Calculated properties

HSE06 on r²SCAN geometries predicts that a Ga atom (bonded to 5 O; 3.72 Å from the defect) at an O vacancy holding two H (charge +2; as one H on metal and a hydroxyl; the missing O was bonded to 1 In and 2 Ga; nearest metals Ga at 1.8 Å, In at 2.1 Å, Ga at 2.2 Å, In at 3.3 Å and Ga at 3.6 Å) in amorphous In-Ga-O with In:Ga = 1:2 (remark: such values missed their lab check; a learned potential made the glass; the structure isn't a minimum in HSE06) has a ⁷¹Ga quadrupolar coupling constant C_Q of 11.3 MHz. r²SCAN with semicore states predicts that a Ga atom (bonded to 4 O at 1.79 to 1.89 Å) in a-InGaZnO4 (cooling rate 3 K/ps) (no defects, quench #4) (remark: such values missed their lab check; a learned potential made the glass) has a ⁷¹Ga quadrupolar coupling constant C_Q of -16.2 MHz. DFT (r2SCAN) predicts that a Ga atom (bonded to 5 O; 2.56 Å from the defect) at interstitial H (charge -1; as a hydroxyl; nearest metals Ga at 2.5 Å, Ga at 2.6 Å, Ga at 2.9 Å, Ga at 3.0 Å and Zn at 3.2 Å) in amorphous indium gallium zinc oxide with an atomic ratio of In:Ga:Zn = 1:2:1 (remark: such values missed their lab check; a learned potential made the glass; metals trap two of the electrons, and in HSE06 such forms are almost never as stable as charge +1) has a ⁷¹Ga quadrupolar coupling constant C_Q of -12.6 MHz and an asymmetry parameter η of the electric field gradient tensor of 0.79. HSE06 on r²SCAN geometries gives a Ga atom (bonded to 5 O; to 4 O without the defect; 2.60 Å from the defect) at interstitial H (charge -1; as a hydroxyl; nearest metals Ga at 2.6 Å, Ga at 2.6 Å, Ga at 2.7 Å, Ga at 2.8 Å and Ga at 2.8 Å) in amorphous In-Ga-O with In:Ga = 1:5 (remark: such values missed their lab check; a learned potential made the glass; metals trap two of the electrons, and in HSE06 such forms are almost never as stable as charge +1; includes a lasting rearrangement of the glass) a ⁷¹Ga quadrupolar coupling constant C_Q of -12.8 MHz. DFT (r2SCAN) predicts that a Ga atom (bonded to 6 O; 3.77 Å from the defect) at interstitial H (charge -1; as a hydroxyl; nearest metals Ga at 2.3 Å, In at 2.6 Å, Ga at 2.7 Å, In at 3.0 Å and Ga at 3.5 Å) in amorphous In-Ga oxide (In:Ga = 2:1) (remark: such values missed their lab check; a learned potential made the glass; it may ionize in a larger cell; metals trap two of the electrons, and in HSE06 such forms are almost never as stable as charge +1; includes a lasting rearrangement of the glass) has a ⁷¹Ga quadrupolar coupling constant C_Q of 9.3 MHz and an asymmetry parameter η of the electric field gradient tensor of 0.45. DFT (r2SCAN) predicts that a Ga atom (bonded to 4 O; 3.91 Å from the defect) at an O vacancy holding one H (charge +1; as H on metal; the missing O was bonded to 1 In, 1 Ga and 2 Zn; nearest metals Ga at 1.7 Å, In at 2.2 Å, Zn at 2.9 Å, Zn at 3.0 Å and Zn at 3.0 Å) in amorphous indium gallium zinc oxide with an atomic ratio of In:Ga:Zn = 3:1:2 (remark: such values missed their lab check; a learned potential made the glass; includes a lasting rearrangement of the glass) has a ⁷¹Ga quadrupolar coupling constant C_Q of 15.9 MHz and an asymmetry parameter η of the electric field gradient tensor of 0.42. DFT (r2SCAN) gives a Ga atom (bonded to 4 O; 3.30 Å from the defect) at an O vacancy (charge 0; the missing O was bonded to 3 Ga; nearest metals Ga at 1.5 Å, Ga at 1.6 Å, Ga at 2.5 Å, Ga at 3.3 Å and Ga at 3.3 Å) in non-crystalline Ga2O3 (remark: such values missed their lab check; a learned potential made the glass; the sign means little, as η is near 1) a ⁷¹Ga quadrupolar coupling constant C_Q of 10.6 MHz and an asymmetry parameter η of the electric field gradient tensor of 0.94. LAK on r²SCAN geometries gives a Ga atom (bonded to 5 O; 3.39 Å from the defect) (the lower in coupling of 2 such) at interstitial H (charge +1; as a hydroxyl; nearest metals Ga at 2.5 Å, Zn at 2.7 Å, In at 2.8 Å, Ga at 3.4 Å and Ga at 3.4 Å) in amorphous indium gallium zinc oxide with an atomic ratio of In:Ga:Zn = 1:3:2 (remark: such values missed their lab check; a learned potential made the glass) a ⁷¹Ga quadrupolar coupling constant C_Q of -18.7 MHz.